Q: What does HSE06 give for the (100) face of SrMgZnGa2 (space group No. 119) (8.7 Å thick film)?
A: The E_vac − EF is 3.44 eV.